Computed values

Formula  System  Functional  Remark  Result
SiH3N(CH3)2 adsorbed on Ni-terminated δ-Ni2Si(100) (axes b < a < c) precovered with 3.8 N(CH3)2 per nm²  1.05 nm² cell  rev-vdW-DF2  a rough estimate, and no saddle; the path's top lies elsewhere  ΔE_pen of the molecule through the layer, relative to the free gas-phase molecule 0.40 eV
interstitial Ag in amorphous La₂Si₂O₇  charge state +2, ground-state site in each structural model, averaged over models  DFT-r2SCAN  a learned potential made the glass  electrons lost by Ag according to Bader charge analysis 0.93 e; net spin moment 1 Bohr magnetons
surface reaction CNH₂_ads → CNH_ads + H_ads on Ti₅Si₃(0001), Si/Ti termination  -  optB88-vdW//rev-vdW-DF2  not checked against measurements; the program warned about an electronic state; an adsorbed atom has sunk below the surface  reaction energy at infinite separation of the adsorbed species -1.63 eV
trigonal FOY  Br_F  DD-RSH-CAM  this charge state isn't settled  d_min(Br–O), q = +4 1.69 Å; Δr(Br) from the lattice site, q = +4 1.38 Å; d_min(Br–O), q = +3 1.88 Å; Δr(Br) from the lattice site, q = +3 1.76 Å; d_min(Br–O), q = +2 1.98 Å; Δr(Br) from the lattice site, q = +2 1.98 Å